DFT results

transition-state theory on r2SCAN+rVV10 gives the etch step (*Si)3SiBr + H2O(g) → (*Si)3Si(OH) + HBr(g) (H2O replacing Br) on (111) surface of silicon with every outermost atom terminated by a single bromine atom (cell area 1.15 nm²) (remark: this method missed its lab check on barriers; a higher saddle may lie on the way) a log10 of the rate of crossing the barrier in s⁻¹ (from the gas at 1 Torr, per free site, 25 °C) of -22.6, a log10 of the rate of crossing the barrier in s⁻¹ (from the gas at 1 Torr, per free site, 250 °C) of -12.3, a log10 of the rate of crossing the barrier in s⁻¹ (from the gas at 1 Torr, per free site, 600 °C) of -6.8, a log10 of the rate constant of crossing the barrier in s⁻¹ (from the adsorbed state, 25 °C) of -16.9 and a log10 of the rate constant of crossing the barrier in s⁻¹ (from the adsorbed state, 250 °C) of -5.8.
transition-state theory on ωB97M-V//r2SCAN+rVV10 gives the ligand transfer O* + WOF4 → O-WOF3* + F*, which hands F to a top Si atom (originally bonded to 4 O) on a-SiO₂ with 1.4 free OH/nm² (1.45 nm² supercell) (remark: not checked against measurements; a higher saddle may lie on the way; one patch of a glass that a learned potential made; the site is in a strained three-membered ring; the surface is metastable, as it has a lower form) a log10 of the rate of crossing the barrier in s⁻¹ (from the gas at 1 Torr, per free site, 150 °C) of 1.8, a log10 of the rate of crossing the barrier in s⁻¹ (from the gas at 1 Torr, per free site, 250 °C) of 1.5, a log10 of the rate of crossing the barrier in s⁻¹ (from the gas at 1 Torr, per free site, 350 °C) of 1.4, a log10 of the rate constant of crossing the barrier in s⁻¹ (from the adsorbed state, 150 °C) of 2.3, a log10 of the rate constant of crossing the barrier in s⁻¹ (from the adsorbed state, 250 °C) of 4.4 and a log10 of the rate constant of crossing the barrier in s⁻¹ (from the adsorbed state, 350 °C) of 5.8.
transition-state theory on HSE06-D3(BJ)//r2SCAN+rVV10 with a ωB97M-V cluster correction gives the reaction BCl3(g) → BCl2* + Cl* (dissociative adsorption) at two bonded surface atoms (bare Ge and bare Ge) on otherwise H-covered Ge(110) (1.36 nm² cell) (remark: r2SCAN+rVV10 missed its lab check on barriers; a barrierless path may exist) a log10 of the rate of crossing the barrier in s⁻¹ (from the gas at 1 Torr, per free site, 300 °C) of 4.0, a log10 of the rate of crossing the barrier in s⁻¹ (from the gas at 1 Torr, per free site, 400 °C) of 3.7, a log10 of the rate of crossing the barrier in s⁻¹ (from the gas at 1 Torr, per free site, 500 °C) of 3.5, a log10 of the rate constant of crossing the barrier in s⁻¹ (from the adsorbed state, 300 °C) of 10.9, a log10 of the rate constant of crossing the barrier in s⁻¹ (from the adsorbed state, 400 °C) of 11.1 and a log10 of the rate constant of crossing the barrier in s⁻¹ (from the adsorbed state, 500 °C) of 11.2.
transition-state theory on HSE06-D3(BJ)//r2SCAN+rVV10 gives the etch step (*GeH)(*Si)2Si(OH) + HBr(g) → (*GeH)(*Si)SiBr(OH) + *SiH (HBr breaking the Si-Si back bond) on Si₀.₅Ge₀.₅(100): OH on each dimer Si, H on each dimer Ge, on alternate sides of the row (before the step the site Si has bonds of 1.66 (to O), 2.35 and 2.37 (to Si) and 2.47 Å (to Ge), 1.22 nm² slab cell) (remark: r2SCAN+rVV10 missed its lab check on barriers; a lower path may exist; one random arrangement of the alloy; other bonds change too) a log10 of the rate of crossing the barrier in s⁻¹ (from the gas at 1 Torr, per free site, 25 °C) of -14.2, a log10 of the rate of crossing the barrier in s⁻¹ (from the gas at 1 Torr, per free site, 250 °C) of -7.0, a log10 of the rate of crossing the barrier in s⁻¹ (from the gas at 1 Torr, per free site, 600 °C) of -3.0, a log10 of the rate constant of crossing the barrier in s⁻¹ (from the adsorbed state, 25 °C) of -12.0, a log10 of the rate constant of crossing the barrier in s⁻¹ (from the adsorbed state, 250 °C) of -1.4 and a log10 of the rate constant of crossing the barrier in s⁻¹ (from the adsorbed state, 600 °C) of 4.2.
transition-state theory on rev-vdW-DF2//r2SCAN+rVV10 predicts that the etch step (*N)2(*NH)SiF + H2O(g) → (*N)2SiF(OH)···*NH2 (H2O adding across the Si-N back bond (to *NH)) on non-crystalline Si₃N₄ with areal densities of 4.3 fluorine atoms/nm² and 4.3 NH groups/nm² (Si centre, starting bond lengths Si–F 1.59 Å, Si–N 1.69, 1.80 and 1.84 Å, surface area per cell 1.16 nm²) (remark: r2SCAN+rVV10 missed its lab check on barriers; its edge-sharing tetrahedra may be unusually reactive; one patch of a glass that a learned potential made; one site of one small amorphous model; the surface is metastable, as it has a lower form) has a log10 of the rate of crossing the barrier in s⁻¹ (from the gas at 1 Torr, per free site, 25 °C) of -20.0, a log10 of the rate of crossing the barrier in s⁻¹ (from the gas at 1 Torr, per free site, 250 °C) of -10.7, a log10 of the rate of crossing the barrier in s⁻¹ (from the gas at 1 Torr, per free site, 600 °C) of -5.7, a log10 of the rate constant of crossing the barrier in s⁻¹ (from the adsorbed state, 25 °C) of -18.2, a log10 of the rate constant of crossing the barrier in s⁻¹ (from the adsorbed state, 250 °C) of -5.2 and a log10 of the rate constant of crossing the barrier in s⁻¹ (from the adsorbed state, 600 °C) of 1.6.